Simulation summary

With DFT (r2SCAN), we obtain for the (011) face of MgNbO3 (P-1, No. 2) a surface energy per unit area of 1.11 J m⁻².

With r2SCAN+rVV10, we obtain for the (01-18) face of As2Cd2Se2Sr3 (R-3m, No. 166) a surface energy per unit area of 0.75 J m⁻².

With DFT (LDA), we obtain for the (101) face of Ge3NiPr (I4mm, No. 107) (spin-unpolarized) a surface energy per unit area of 1.21 J m⁻².

Calculations on the (0001) face of La5O13Si3 (P63/m, No. 176) with DFT (r2SCAN) yield a surface energy per unit area of 0.75 J m⁻².

Calculations on the (11-21) face of BN (P3m1, No. 156) with r2SCAN+rVV10 (remark: may be polar) yield a surface energy per unit area of 3.57 J m⁻².

Calculations on the (11-1) face of AgCuSe (C2/m, No. 12) with DFT (r2SCAN) yield a surface energy per unit area of 0.21 J m⁻².

Calculations on the (201) face of Pd6ZnZr (P4/mmm, No. 123) with DFT (r2SCAN) yield a surface energy per unit area of 1.61 J m⁻².

Calculations on the (001) face of Bi2Sb2Sr5 (Cmce, No. 64) with r2SCAN+rVV10 yield a surface energy per unit area of 0.59 J m⁻².

With DFT (r2SCAN), we obtain for the (001) face of Al2LiN6TaW2 (Cmcm, No. 63) (remark: may be polar) a surface energy per unit area of 3.74 J m⁻².

Calculations on the (001) face of ErNiSc (Pnma, No. 62) (spin-unpolarized) with DFT (r2SCAN) yield a surface energy per unit area of 1.25 J m⁻².

With DFT (r2SCAN), we obtain for the (01-15) face of CuLiTe2Zn (R3m, No. 160) a surface energy per unit area of 0.24 J m⁻².

With DFT (r2SCAN), we obtain for the (001) face of BrGe16MoSi31Sn15 (P1, No. 1) (remark: may be polar) a surface energy per unit area of 0.87 J m⁻².

With r2SCAN+U+rVV10, we obtain for the (111) face of CuO4Tc (Fd-3m, No. 227) a surface energy per unit area of 0.28 J m⁻².

With DFT (r2SCAN), we obtain for the (10-11) face of C4HfWZr2 (P63/mmc, No. 194) a surface energy per unit area of 2.80 J m⁻².

With DFT (r2SCAN), we obtain for the (113) face of AlNi5Si (P4/mmm, No. 123) a surface energy per unit area of 2.20 J m⁻².

With DFT (r2SCAN), we obtain for the (110) face of τ-B6Co23 a surface energy per unit area of 2.64 J m⁻².